First-principles data

Sn2PtSe6 (P-31m) was studied in rVV10 (remark: without LO-TO splitting), where its maximum zone-center phonon frequency (no LO-TO splitting) equals 212 1/cm. La3Sb2S (P-3m1) was studied in DFT (PBEsol) (remark: without LO-TO splitting), where its maximum zone-center phonon frequency (no LO-TO splitting) equals 214 1/cm.